At the transition-state theory on rev-vdW-DF2//r2SCAN+rVV10 (no better than guessing on published processes) level, the initial uptake of WF6 with no inhibitor on pristine TiN(100) against an amorphous Al2O3 surface carrying 7.2 OH groups per nm² (precursor at 10 Pa) (remark: this method missed its lab check on sticking probabilities; first steps on ideal surfaces, not a film's selectivity; one patch of a glass that a learned potential made; the limits are for a further step that takes 1 s or no time; the slab has a lower form; this approach missed its lab check on selectivity; uptake on Al2O3 may be too high; uptake on TiN(100) may be too high) shows a lower limit of log10 of the uptake rate on TiN(100) over that on Al2O3 (250 °C) of 0.0, a lower limit of log10 of the uptake rate on TiN(100) over that on Al2O3 (400 °C) of 0.0, a lower limit of log10 of the uptake rate on TiN(100) over that on Al2O3 (550 °C) of 0.1, a upper limit of log10 of the uptake rate on TiN(100) over that on Al2O3 (250 °C) of 1.1, a upper limit of log10 of the uptake rate on TiN(100) over that on Al2O3 (400 °C) of 1.8 and a upper limit of log10 of the uptake rate on TiN(100) over that on Al2O3 (550 °C) of 2.3.